{"compound": "TlHSnF6", "space_group": "P1", "method": "PBEsol", "remark": "doubtful", "average volume per atom [Å^3/atom]": 16.9}
{"compound": "AuNbTi", "space_group": "P4/nmm", "system": "at 16 GPa", "method": "SCAN+rVV10", "DOS near EF (about ±0.2 eV) [states/eV per atom]": 0.786}
{"compound": "alpha-GeTe", "system": "-0.8% biaxial strain in the (10-10) plane", "method": "r2SCAN", "calculated energy gap [eV]": 0.50, "experiment": "unstrained GeTe (R3m): optical gap 0.8 eV (crystalline, approximate absorption edge, probably Burstein-shifted above the true gap)"}
{"compound": "ordered Cs0.75Rb0.25I", "space_group": "Cmmm", "system": "on the lattice of Cs3RbBr4", "method": "LDA", "calculated Eg (direct) [eV]": 3.976}
{"compound": "MoLuN3", "space_group": "Cmcm", "method": "PET-OMAD-S (machine-learned potential)", "formation energy per atom [eV atom⁻¹]": -0.80}
{"compound": "LaLi4Ag2", "space_group": "I4/mmm", "method": "HSE06", "DOS near EF (about ±0.2 eV) [states/eV per atom]": 0.486}
{"compound": "PbGeO4", "space_group": "I-4m2", "method": "HSE06", "calculated energy gap [eV]": 1.31}
{"compound": "SnZr3CGe3", "space_group": "P3m1", "method": "r2SCAN", "formation energy per atom [eV atom⁻¹]": 0.24}
{"compound": "Zn2MgSSe2", "space_group": "I-4m2", "method": "PBEsol", "Debye temperature (elastic) [K]": 274.9}
{"compound": "SnPb3O6", "space_group": "R-3", "system": "at 6 GPa", "method": "PBEsol0", "calculated energy gap [eV]": 2.79}
{"compound": "Co2NbMg", "space_group": "P4/mmm", "system": "on the lattice of MgNbPt2", "method": "r2SCAN", "DOS near EF (about ±0.2 eV) [states/eV per atom]": 0.855}
{"compound": "GaLaSe2", "space_group": "P21", "system": "+1% biaxial strain in the (001) plane", "method": "HSE06", "unit-cell edge length a [angstrom]": 4.185, "lattice constant b [angstrom]": 6.975, "lattice parameter c [angstrom]": 7.245, "density ρ [g/cm3]": 5.985, "avg. NN distance rNN [angstrom]": 2.693, "shortest bond length from Ga to its first coordination sphere [angstrom]": 2.500}
{"compound": "Zn6Te5S", "space_group": "Cm", "method": "HSE06+D3(BJ)", "average volume per atom [Å^3/atom]": 25.4}
{"compound": "Ru2ZrSi2", "space_group": "I4/mmm", "method": "PBEsol", "DOS near EF (about ±0.2 eV) [states/eV per atom]": 0.434, "GH [GPa]": 84.14, "E_VRH [GPa]": 221.8, "single-crystal elastic constant C11 [GPa]": 306.4, "single-crystal elastic constant C12 [GPa]": 151.4, "single-crystal elastic constant C13 [GPa]": 150.0}
{"compound": "ferroelectric TaLiO3", "method": "vdW-DF-cx", "calculated Eg (direct) [eV]": 3.708, "experiment": "smallest direct gap 4.9 eV (298 K)"}
{"compound": "Ge3Si5", "space_group": "R3m", "system": "+1.6% uniaxial strain along [0001]", "method": "GFN1-xTB (tight binding)", "frequency of the lowest Γ-point optical mode (negative values denote imaginary frequencies) [cm⁻¹]": 52.65}